Calculated properties

Within PBEsol on r2SCAN geometries, a Cr-on-Si substitution (CrSi) in orthorhombic zirconium disilicide in Cmcm, orthorhombic (most stable of the symmetry-inequivalent sites) (remark: not checked against measurements) is found to have a dissolution energy of Cr with elemental bulk Cr and Si as reference states of 1.88 eV.
Within LAK on r2SCAN geometries, an O atom (bonded to 2 In, 1 Ga and 1 Zn; 3.03 Å from the defect) at an O vacancy (charge 0; the missing O was bonded to 2 In and 1 Ga; nearest metals In at 1.7 Å, Ga at 1.8 Å, In at 2.6 Å, Zn at 3.7 Å and Ga at 3.8 Å) in amorphous In-Ga-Zn oxide (In:Ga:Zn = 10:1:1) (remark: such values missed their lab check; a learned potential made the glass) is found to have a C_Q(¹⁷O) of -1.58 MHz.